Compound  System  Theory  Remark  Result
CH adsorbed on Rh(111) with an O precoverage of 11.9 nm⁻²  1.01 nm² cell  rev-vdW-DF2  -  sum of net atomic Bader charges over the adsorbate -0.14 e; work function shift upon adsorption -0.34 eV; upper end of the adsorbate's harmonic vibrational spectrum 3011 1/cm
CCCHCCC adsorbed on Mo(321)  -  rev-vdW-DF2  -  sum of net atomic Bader charges over the adsorbate -2.69 e; adsorption-induced work function shift Δφ for a surface area of 1.11 nm² per adsorbate 0.09 eV; upper end of the adsorbate's harmonic vibrational spectrum 3018 1/cm
AlClI adsorbed on Al/Ir-terminated IrAl(110)  -  rev-vdW-DF2  some starts fell apart, so it may be short-lived  sum of net atomic Bader charges over the adsorbate 0.70 e; adsorption-induced work function shift Δφ for a surface area of 1.02 nm² per adsorbate -0.01 eV; upper end of the adsorbate's harmonic vibrational spectrum 559 1/cm
CF$_4$ on amorphous Si$_3$N$_4$ (4.3 NH$_2$ and 4.3 NH per nm²)  coverage 0.86 per nm², intact  r2SCAN+rVV10  one small patch, and a learned potential made the glass; the surface is metastable, as it has a lower form  adsorbate charge state from Bader charge analysis (net charge, electron gain negative) -0.04 e; vacuum level shift ΔE$_{vac}$ due to adsorption 0.27 eV